Computed values

Compound; Case; Functional; Remark; Result
gas-phase ligand exchange PtH(CH3)2Cp + AlH3 → PtH2(CH3)Cp + AlH2(CH3); -; r2SCAN-D4//ωB97X-D3(BJ); not checked against measurements; transition-state enthalpy at 298 K (relative to the separated reactants, singlet path, step 1 of 2) 18.9 kJ/mol
the gas-phase ligand exchange WO2Cl2 + In(CH3)3 → WO2(CH3)Cl + In(CH3)2Cl; -; PW6B95-D3(BJ)//ωB97X-D3(BJ); "not checked against measurements; DFT didn't confirm the whole path; a lower saddle may exist; part of the path wasn't followed, so the barrier may be higher"; transition-state enthalpy at 298 K (relative to the separated reactants, singlet path) -15.3 kJ/mol
the gas-phase oxidative addition IrCp + CH4 → IrH(CH3)Cp; -; PW6B95-D3(BJ)//ωB97X-D3(BJ); "the same calculation in ωB97M-V missed its lab check on activation energies; DFT didn't confirm the whole path; strong spin-orbit coupling is left out"; transition-state enthalpy at 298 K (relative to the separated reactants, triplet path, step 2 of 2) -62.3 kJ/mol
ligand-exchange pathway from WOF₄ + Al(C₂H₅)₃ to WO(C₂H₅)F₃ + Al(C₂H₅)₂F in the gas phase; -; PW6B95-D3(BJ)//ωB97X-D3(BJ); not checked against measurements; transition-state enthalpy at 298 K (relative to the separated reactants, singlet path, step 2 of 2) -67.1 kJ/mol
ligand-exchange pathway from Co(CH₂CHCH₂)(CO)₃ + TiCl₄ to CoCl(CO)₃ + Ti(CH₂CHCH₂)Cl₃ in the gas phase; -; r2SCAN-D4//ωB97X-D3(BJ); not checked against measurements; transition-state enthalpy at 298 K (relative to the separated reactants, triplet path, step 1 of 2) 138.9 kJ/mol
gas-phase reaction CoCp(CO)2 + Si(OCH3)(OSiH3)3 → Co(CH3O)(CO)2 + Si(OSiH3)3(cyclo[CHCHCHCHCH]); "second reactant: a molecular model of a methoxy group; surface modeled: silica"; r2SCAN-D4//ωB97X-D3(BJ); "not checked against measurements; a lower saddle may exist"; transition-state enthalpy at 298 K (relative to the separated reactants, triplet path, step 1 of 2) 188.7 kJ/mol
the gas-phase ligand exchange Ru(EtCp)(dmpd) + AlCl3 → Ru(dmpd)Cl + Al(EtCp)Cl2; dmpd: 2,4-dimethylpentadienyl; PBE0-D3(BJ)//ωB97X-D3(BJ); "not checked against measurements; a lower saddle may exist"; transition-state enthalpy at 298 K (relative to the separated reactants, singlet path, step 1 of 2) 23.4 kJ/mol
gas-phase metathesis of Hf(CH₃O)₄ with SiH₃N(CH₃)₂ to form Hf(N(CH₃)₂)(CH₃O)₃ and SiH₃OCH₃; -; r2SCAN-D4//ωB97X-D3(BJ); "not checked against measurements; the saddle lies below the separated products; part of the path wasn't followed, so the barrier may be higher"; transition-state enthalpy at 298 K (relative to the separated reactants, singlet path) 20.2 kJ/mol
the gas-phase insertion HfF4 + SiF2 → Hf(SiF3)F3; -; CCSD(T)//ωB97X-D3(BJ); "the same calculation in ωB97M-V missed its lab check on activation energies; a lower saddle may exist; part of the path wasn't followed, so the barrier may be higher; a far lower saddle may exist; its basis overbinds saddles with such heavy atoms, so the barrier is probably too low"; transition-state enthalpy at 298 K (relative to the separated reactants, singlet path, step 2 of 2) -1.9 kJ/mol
ligand-exchange pathway from ZrF₄ + SiH₂Cl₂ to ZrHF₃ + SiHCl₂F in the gas phase; -; ωB97M-V//ωB97X-D3(BJ); not checked against measurements; transition-state enthalpy at 298 K (relative to the separated reactants, singlet path, step 1 of 2) 65.8 kJ/mol
gas-phase addition of HCOOH to WO₂Cl₂ to form WO(HCOO)(OH)Cl₂; -; PBE0-D3(BJ)//ωB97X-D3(BJ); "not checked against measurements; part of the path wasn't followed, so the barrier may be higher"; transition-state enthalpy at 298 K (relative to the separated reactants, singlet path, step 1 of 2) -36.1 kJ/mol
gas-phase protolysis Ti(CH3)2Cp2 + HI → Ti(CH3)2CpI + CpH; -; PBE0-D3(BJ)//ωB97X-D3(BJ); the same calculation in ωB97M-V missed its lab check on activation energies; transition-state enthalpy at 298 K (relative to the separated reactants, singlet path, step 2 of 2) 104.9 kJ/mol
ligand-exchange pathway from TaI₅ + BCl₃ to TaClI₄ + BCl₂I in the gas phase; -; PBE0-D3(BJ)//ωB97X-D3(BJ); not checked against measurements; transition-state enthalpy at 298 K (relative to the separated reactants, singlet path, step 2 of 2) 10.7 kJ/mol
gas-phase addition of BCl₃ to Ta((CH₃)₃CN)(N(CH₃)₂)3 giving Ta(BCl₂NC(CH₃)₃)(N(CH₃)₂)3Cl; -; r2SCAN-D4//ωB97X-D3(BJ); "not checked against measurements; a lower saddle may exist"; transition-state enthalpy at 298 K (relative to the separated reactants, singlet path, step 1 of 2) -6.5 kJ/mol
ligand-exchange pathway from RhCl₃ + In(CH₃)₃ to Rh(CH₃)Cl₂ + In(CH₃)₂Cl in the gas phase; -; CCSD(T)//ωB97X-D3(BJ); "not checked against measurements; a ground state's spin is unsure; part of the path wasn't followed, so the barrier may be higher; its basis overbinds saddles with such heavy atoms, so the barrier is probably too low"; transition-state enthalpy at 298 K (relative to the separated reactants, singlet path) -147.8 kJ/mol
protolytic elimination of HF from Ir(CH₃O)F₅ + CH₃OH to form Ir(CH₃O)₂F₄ in the gas phase; -; PW6B95-D3(BJ)//ωB97X-D3(BJ); "the same calculation in ωB97M-V missed its lab check on activation energies; one step's saddle wasn't found in DFT; strong spin-orbit coupling is left out"; transition-state enthalpy at 298 K (relative to the separated reactants, quartet path, step 2 of 2) 66.7 kJ/mol
ligand-exchange pathway from MoO₂Cl₂ + In(CH₃)₃ to MoO₂(CH₃)Cl + In(CH₃)₂Cl in the gas phase; -; ωB97M-V//ωB97X-D3(BJ); "not checked against measurements; DFT didn't confirm the whole path; part of the path wasn't followed, so the barrier may be higher"; transition-state enthalpy at 298 K (relative to the separated reactants, singlet path) -4.1 kJ/mol
the gas-phase ligand exchange Rh(hfac)(CO)2 + BH3 → RhH(CO)2 + BH2OC(CF3)(CHC(CF3)(O)); hfac: hexafluoroacetylacetonate; PW6B95-D3(BJ)//ωB97X-D3(BJ); "not checked against measurements; one step's saddle wasn't found in DFT"; transition-state enthalpy at 298 K (relative to the separated reactants, singlet path, step 2 of 2) -34.7 kJ/mol
ligand-exchange pathway from Pt(CH₂CHCH₂)₂ + AlH₃ to PtH(CH₂CHCH₂) + AlH₂(CH₂CHCH₂) in the gas phase; -; CCSD(T)//ωB97X-D3(BJ); "not checked against measurements; a lower saddle may exist; its basis overbinds saddles with such heavy atoms, so the barrier is probably too low"; transition-state enthalpy at 298 K (relative to the separated reactants, singlet path, step 1 of 2) -53.6 kJ/mol
ligand-exchange pathway from Ti(CH₃)Br₃ + Al(CH₃)₃ to Ti(CH₃)₂Br₂ + Al(CH₃)₂Br in the gas phase; -; PW6B95-D3(BJ)//ωB97X-D3(BJ); "not checked against measurements; a lower saddle may exist"; transition-state enthalpy at 298 K (relative to the separated reactants, singlet path, step 2 of 2) -8.1 kJ/mol
gas-phase addition of BCl₃ to Nb((CH₃)₃CN)(N(CH₃)₂)3 giving Nb(BCl₂NC(CH₃)₃)(N(CH₃)₂)3Cl; -; r2SCAN-D4//ωB97X-D3(BJ); not checked against measurements; transition-state enthalpy at 298 K (relative to the separated reactants, singlet path, step 2 of 2) -99.0 kJ/mol
the gas-phase ligand exchange Rh(CH2CHCH2)(CO)2 + SiCl(CH3)3 → RhCl(CO)2 + Si(CH2CHCH2)(CH3)3; -; PW6B95-D3(BJ)//ωB97X-D3(BJ); not checked against measurements; transition-state enthalpy at 298 K (relative to the separated reactants, singlet path, step 1 of 2) 107.8 kJ/mol
gas-phase ligand exchange Rh(CH2CHCH2)3 + Al(N(CH3)2)3 → Rh(CH2CHCH2)2(N(CH3)2) + Al(CH2CHCH2)(N(CH3)2)2; -; PW6B95-D3(BJ)//ωB97X-D3(BJ); not checked against measurements; transition-state enthalpy at 298 K (relative to the separated reactants, singlet path, step 1 of 2) 50.8 kJ/mol
ligand-exchange pathway from TiF₄ + Ga(CH₃)₃ to Ti(CH₃)F₃ + Ga(CH₃)₂F in the gas phase; -; r2SCAN-D4//ωB97X-D3(BJ); "not checked against measurements; DFT didn't confirm the whole path"; transition-state enthalpy at 298 K (relative to the separated reactants, singlet path, step 1 of 2) -9.1 kJ/mol